Computed values

According to r2SCAN+rVV10, polar orthorhombic (Pca21) ZrO2 with Ga on 12.5% of the cation sites and compensating vacancies on 3.12% of the O sites ((001) film at 0% biaxial strain, one quasi-random Zr28Ga4O62 cell) (remark: the polar phase is strongly distorted) has a mean Bader charge on Ga atoms of 2.00 e, a mean Bader charge on Zr atoms of 2.68 e and a mean Bader charge on O atoms of -1.34 e.
According to DFT-HSE06, palladium on the silicon site in 4H-silicon carbide (at a hexagonal (h) Si lattice site, total spin moment 3 μB in the -1 charge state and 2 μB in the -2 charge state) has a charge-state transition level (-1/-2) referenced to the VBM of 2.54 eV and a charge-state transition level (-1/-2) under the CBM of 0.60 eV.
At the RPBE//rev-vdW-DF2 level, the surface step CoCl₂* + B* → CoCl* + BCl* on the (0001) face of cobalt (remark: the saddle is only one stage's, and another may be higher; a lower path, on which other bonds change too, may exist; DFT didn't follow the whole path) shows an activation energy relative to the separately adsorbed reactants of 0.39 eV.
According to LAK on r2SCAN geometries, an H atom (neighbours Ga at 1.56 Å (which has 4 O); nearest O at 2.55 and 2.58 Å) at interstitial H (charge -1; as H on metal; nearest metals Ga at 1.6 Å, Ga at 2.5 Å, Ga at 2.8 Å, Ga at 3.0 Å and Ga at 3.3 Å) in amorphous Ga-Zn mixed oxide with a molar Ga-to-Zn ratio of 5:1 (remark: such values missed their lab check, which had only other elements; a learned potential made the glass; usually not the lowest form at this charge) has a ²H quadrupole coupling constant C_Q of 0.075 MHz and an electric-field-gradient (EFG) asymmetry η of 0.09.
At the binary-encounter-Bethe (BEB) theory on Hartree-Fock orbitals with an ωB97M-V threshold level, gaseous GeMe3F (name: fluorotrimethylgermane) (remark: not checked against measurements) shows a total ionisation cross section σ_ion for 12 eV electrons of 0.332 Å², a total ionisation cross section σ_ion for 15 eV electrons of 1.06 Å², a total ionisation cross section σ_ion for 20 eV electrons of 3.76 Å², a total ionisation cross section σ_ion for 30 eV electrons of 7.96 Å², a total ionisation cross section σ_ion for 50 eV electrons of 11.6 Å² and a total ionisation cross section σ_ion for 70 eV electrons of 12.5 Å².
At the optB88-vdW//rev-vdW-DF2 level, CO(ads) on TiN(100), mixed N–Ti termination (simulation cell of 1.07 nm² in the surface plane) (remark: not checked against measurements; the surface itself rearranges; a forced packing, past saturation) shows an average adsorption energy per adsorbate at a coverage of 14.9 nm⁻² (negative if bound) of -0.29 eV.
According to r2SCAN with HSE06 band edges, carbon on the fluorine site in trigonal yttrium oxyfluoride (under the most favourable growth conditions for the dopant, Δμ_C = 0 eV and Δμ_F = -5.77 eV relative to the elemental phases) (remark: an unsure finite-size correction; not checked against measurements) has a defect formation energy of the +5 charge state for EF at the valence band edge of -9.63 eV and a defect formation energy of the +4 charge state for EF at the valence band edge of -6.73 eV.
According to DFT-r2SCAN, amorphous Sn-Zn oxide (Sn:Zn = 2:1) (remark: a learned potential made the glass; not checked against measurements) has a share of linked metal-oxygen polyhedra that share a corner of 74 %, a share of linked metal-oxygen polyhedra that share an edge of 25 % and a share of linked metal-oxygen polyhedra that share a face of 1 %.
At the r2SCAN+rVV10//rev-vdW-DF2 level, TiBr₄_ads → TiBr₃_ads + Br_ads on aluminum-terminated Al₃Ti(110) (remark: the same calculation in rev-vdW-DF2 missed its lab check; may include the slab's own magnetism; no saddle was found on the path) shows an apparent barrier along the proposed path, referenced to the gas-phase reactant of -2.23 eV.
At the transition-state theory on optB88-vdW//r2SCAN+rVV10 level, the reaction Mo(MeCp)(CO)2(NO) → Mo(MeCp)(CO)(NO)* + CO (Mo(MeCp)(CO)2(NO) = dicarbonyl(methylcyclopentadienyl)(nitrosyl)molybdenum) on Si(100)-(2×1), with one H on each dimer atom (1.18 nm² cell, gas at 10 Pa) (remark: r2SCAN+rVV10 missed its lab check on sticking probabilities) shows an Arrhenius activation energy of the surface reaction starting from the adsorbed state at 250 °C of 1.50 eV, a log10 of the first-order rate constant for reaction of the adsorbed species, in s⁻¹, at 250 °C of -1.7, a log10(k_rev/s⁻¹) at 250 °C of 4.5 and a log10 of the reactive sticking probability at 250 °C of -13.4.
At the ωB97M-V//ωB97X-D3(BJ) level, the gas-phase dissociative electron attachment e⁻ + Hdmamp → CH2NMe2⁻ + (CH3)2COH (parent molecule: 1-dimethylamino-2-methyl-2-propanol) (remark: not checked against measurements) shows a reaction threshold energy from thermochemistry at 0 K of 3.55 eV.
At the transition-state theory on r2SCAN+rVV10 level, the reaction N-H* + SiH3Cl → N-SiH3* + HCl on amorphous Si3N4 with 4.3 NH2 and 4.3 NH per nm² (1.16 nm² cell, gas at 10 Pa) (remark: this method missed its lab check on sticking probabilities; its edge-sharing tetrahedra may be unusually reactive; one patch of a glass that a learned potential made; the adsorbed by-product has given its proton to another atom; the slab has a lower form) shows a log10(r_net / s⁻¹) per site at 150 °C, competing reactions neglected of 1.0, a log10(r_net / s⁻¹) per site at 250 °C, competing reactions neglected of 0.9, a log10(r_net / s⁻¹) per site at 350 °C, competing reactions neglected of 0.8 and a log10(r_net / s⁻¹) per site at 450 °C, competing reactions neglected of 0.7.